r2SCAN+rVV10 run on CuAu-ordered Ga2SbAs(210) surface [P-4m2] finished: surface energy = 0.82 J/m²
r²SCAN run on CdSb2O6 [P42/mnm], (110) surface finished: surface energy = 1.09 J/m²
r²SCAN run on orthorhombic Al1 N2 Zr4(001) surface [Cmcm] finished: surface energy = 1.96 J/m²
r²SCAN run on monoclinic Hf1 N5 Sc5(20-1) surface [C2/m] finished: surface energy = 1.48 J/m²
LDA run on hexagonal Hf1 Zr1(0001) surface [P-6m2] finished: surface energy = 1.90 J/m²
r²SCAN run on tetragonal Ag2 Al1 B1 O4(101) surface [I-4] finished: surface energy = 0.63 J/m²
r²SCAN run on D023 hafnium trialuminide(001) surface finished: surface energy = 1.75 J/m²
r²SCAN run on triclinic Ca5 Ge3 O11(010) surface [P-1] finished: surface energy = 0.83 J/m²